DFT results

tetragonal IrInSn (space group P4/nmm)
functional: PBEsol
formation energy per atom: -0.21 eV atom⁻¹

cubic Y₂PdAg (space group Fm-3m)
functional: r²SCAN
formation energy per atom: -0.59 eV atom⁻¹